Simulation summary

WAg2 (Immm) by PBEsol+SOC → N(E) within ~0.2 eV of EF 1.054 states/eV per atom
NiPtAl2 (P4/mmm), +0.8% strain applied along the [001] axis by GAM → N(E) within ~0.2 eV of EF 0.407 states/eV per atom, mean Fermi speed 6.886 10⁵ m/s, strain energy per atom 0.181 meV atom⁻¹, uniaxial normal stress (compression negative) 0.460 GPa
TaRuRhAl (I-4m2) by optB88-vdW → N(E) within ~0.2 eV of EF 0.341 states/eV per atom, mean Fermi speed 5.464 10⁵ m/s
ScZrRh2 (Fm-3m) by r2SCAN meta-GGA → N(E) within ~0.2 eV of EF 0.766 states/eV per atom, mean Fermi speed 4.501 10⁵ m/s, ħω_p (directional average) 5.663 eV, (ρλ)_avg over directions 8.415 10⁻¹⁶ Ω m²
CaGa4 (I4/mmm), cell parameters taken from BaGa4 by r2SCAN meta-GGA → N(E) within ~0.2 eV of EF 0.248 states/eV per atom, ħω_p (directional average) 5.126 eV, ħω_p,ab 5.617 eV, c-axis Drude plasma frequency 3.964 eV, (ρλ)_avg over directions 18.25 10⁻¹⁶ Ω m², in-plane ρλ product 15.77 10⁻¹⁶ Ω m²
TaRh2B4 (Immm), +1.5% strain applied along the [001] axis by HSE06 hybrid DFT → N(E) within ~0.2 eV of EF 0.175 states/eV per atom, strain energy per atom 3.096 meV atom⁻¹, uniaxial normal stress (compression negative) 7.094 GPa
BaLa2Pt (R3m) by HSE06 hybrid DFT → N(E) within ~0.2 eV of EF 0.968 states/eV per atom, mean Fermi speed 2.103 10⁵ m/s
SrCdZn (P4/nmm) by HSE06 hybrid DFT → N(E) within ~0.2 eV of EF 0.497 states/eV per atom, Voigt–Reuss–Hill shear modulus 16.15 GPa, Young's modulus (Voigt–Reuss–Hill average) 41.34 GPa, elastic stiffness constant C11 50.82 GPa, elastic stiffness constant C12 17.87 GPa, elastic stiffness constant C13 25.20 GPa
Au3SF2 (Immm), +2.4% uniaxial strain along [100] by PBEsol+D3(BJ) → N(E) within ~0.2 eV of EF 0.252 states/eV per atom
Hf2PdAu (Fm-3m) by TM → N(E) within ~0.2 eV of EF 1.015 states/eV per atom, mean Fermi speed 4.416 10⁵ m/s
La2NiSi (R3m) by r2SCAN+SOC → N(E) within ~0.2 eV of EF 0.697 states/eV per atom, mean Fermi speed 2.814 10⁵ m/s
TaIr2B4 (Immm) by rVV10 → N(E) within ~0.2 eV of EF 0.186 states/eV per atom
CaHfCu4Al2 (P-6m2) by r2SCAN meta-GGA → N(E) within ~0.2 eV of EF 0.433 states/eV per atom
Ta3Mo (Immm), on the lattice of Zr3Mo by PBEsol+SOC → N(E) within ~0.2 eV of EF 1.112 states/eV per atom
Pt2AuZn3 (P4/mmm), P = 3 GPa by BEEF-vdW → N(E) within ~0.2 eV of EF 0.269 states/eV per atom
AuCu5Sn2 (I4/mmm), on the lattice of AuCu5Ga2 by r2SCAN+SOC → N(E) within ~0.2 eV of EF 0.248 states/eV per atom